First-principles data

Calculations on CdMnSe2 (R-3m) (+0.75% uniaxial strain along [0001]) with PBE yield a calculated band gap of 0.00 eV.